Within r²SCAN+rVV10 with HSE06 band edges, O on Se's site in InSiSe3 (space group C2/m) (site 4i at 0.42 0 0.76, in the growth that favours it most) is found to have a formation energy with Fermi level at valence band top (charge +2) of 1.60 eV and a formation energy with Fermi level at valence band top (charge 0) of 1.53 eV.
Interstitial Ag in Ag2Mo2O7 (space group P-1) (in equilibrium with the phases into which the crystal would decompose) was studied in r²SCAN with HSE06 band edges (remark: further charges may be stable), where its formation energy with Fermi level at valence band top (charge +1) equals -0.77 eV and its formation energy with Fermi level at valence band top (charge 0) equals 1.83 eV.
A Be-for-B substitution in Li3BN2 (space group #14) (defect formation energy minimized over growth conditions) was studied in r²SCAN with HSE06 band edges, where its formation energy with Fermi level at valence band top (charge 0) equals 2.23 eV and its formation energy with Fermi level at valence band top (charge -1) equals 3.41 eV.
Within r²SCAN+rVV10 with HSE06 band edges, F on S's site in AgIn2AsS2 (space group I-4m2) (in the growth that favours it most) is found to have a formation energy with Fermi level at valence band top (charge +1) of 0.56 eV, a formation energy with Fermi level at valence band top (charge 0) of 1.35 eV and a formation energy with Fermi level at valence band top (charge -1) of 2.41 eV.